{"compound": "CuAl5", "space_group": "P-3m1", "system": "neutral aluminum vacancy (site 2 of 5), 48-atom cell", "method": "DFT-LDA", "density of states within about 0.4 eV of the Fermi level [states/eV per atom]": 0.376}
{"compound": "Hf3Zr2CN4", "space_group": "Cm", "system": "neutral zirconium vacancy (next to 6 N), 30-atom cell, from the pure elements", "method": "MACE-MPA-0 (machine-learned potential)", "formation energy [eV]": 2.65}